With GGA-PBEsol, we obtain for Al2O7Si2 [P2_1/c] a shear modulus (Hill average) of 79.60 GPa, a Young's modulus (Hill average) of 200.4 GPa, a Poisson's ratio (Hill average) of 0.259, a longitudinal speed of sound in a polycrystal of 8.739 km/s and a transverse speed of sound in a polycrystal of 4.983 km/s.

With HSE, we obtain for AgCaScSrTe4 [P2/m] a shear modulus (Hill average) of 21.17 GPa, a Young's modulus (Hill average) of 54.88 GPa, a Poisson's ratio (Hill average) of 0.296, a longitudinal speed of sound in a polycrystal of 3.693 km/s, a transverse speed of sound in a polycrystal of 1.988 km/s and an elastic Debye temperature of 211.1 K.

With GGA-PBEsol, we obtain for Ga2AlBAs4 [R3m] a shear modulus (Hill average) of 46.54 GPa, a Young's modulus (Hill average) of 116.7 GPa, an elastic constant C11 of 140.0 GPa, an elastic constant C12 of 47.43 GPa, an elastic constant C13 of 40.16 GPa and an elastic constant C33 of 177.6 GPa.

Calculations on BaSr4O5 [C2/m] with MACE-MPA-0 (machine-learned potential) yield a shear modulus (Hill average) of 50.83 GPa, a Young's modulus (Hill average) of 125.9 GPa, a Poisson's ratio (Hill average) of 0.239, a longitudinal speed of sound in a polycrystal of 5.377 km/s, a transverse speed of sound in a polycrystal of 3.149 km/s and an elastic Debye temperature of 393.8 K.

Calculations on ordered SrTa0.5Nb0.5NO2 [I4] with HSE yield a shear modulus (Hill average) of 93.49 GPa, a Young's modulus (Hill average) of 225.1 GPa, an energy of mixing from SrNbNO2 and SrTaNO2 in the I4cm structure of 1.831 meV/atom, a Poisson's ratio (Hill average) of 0.204, a longitudinal speed of sound in a polycrystal of 6.089 km/s and a transverse speed of sound in a polycrystal of 3.713 km/s.

With GGA-PBEsol, we obtain for ordered Hf2Ge0.5Si0.5 [P4/mcc] a shear modulus (Hill average) of 101.2 GPa, a Young's modulus (Hill average) of 246.4 GPa, an elastic constant C11 of 259.2 GPa, an elastic constant C12 of 93.04 GPa, an elastic constant C13 of 80.55 GPa and an elastic constant C33 of 281.3 GPa.

With MACE-MPA-0 (machine-learned potential), we obtain for Ag2Cd3Pd4 [Immm] a shear modulus (Hill average) of 32.42 GPa, a Young's modulus (Hill average) of 87.69 GPa, a highest zone-centre vibration of the computed cell of 149.4 cm⁻¹, an energy of mixing from Pd4Ag5 and Pd4Cd5 in the I4/mmm structure of -41.14 meV/atom, a Poisson's ratio (Hill average) of 0.352 and a longitudinal speed of sound in a polycrystal of 3.705 km/s.

Calculations on Ag3Al3Co [R3m] with EAM (force field) yield a shear modulus (Hill average) of 36.53 GPa, a Young's modulus (Hill average) of 98.69 GPa, an elastic constant C11 of 179.6 GPa, an elastic constant C12 of 92.01 GPa, an elastic constant C13 of 76.77 GPa and an elastic constant C33 of 149.7 GPa.